Within MACE-MPA-0 (machine-learned potential), LaLuS2 [P4/mmm] is found to have an incompressibility of 91 GPa.